DFT results

[r²SCAN] Rh2FeIn in P4/mmm: mean atomic volume = 15 Å³/atom
[r2SCAN+rVV10] lanthanum cobalt chloride La6CoCl10 in P-1: mean atomic volume = 29 Å³/atom
[r²SCAN] La-Co-Ga compound LaCoGa4 in Pmma: mean atomic volume = 18 Å³/atom
[r²SCAN] Hf-Cr-Ni compound Hf3CrNi12 in P4/mmm: mean atomic volume = 12 Å³/atom
[r²SCAN] Cs3Ag2Cl2F5 in I4/mmm: mean atomic volume = 22 Å³/atom
[r²SCAN] La-Au-Zn compound LaAu2Zn4 in P42/mnm: mean atomic volume = 19 Å³/atom
[r²SCAN] CoAuSe2 in R-3m: mean atomic volume = 20 Å³/atom
[r²SCAN] AgAs3S5 in C2/m: mean atomic volume = 21 Å³/atom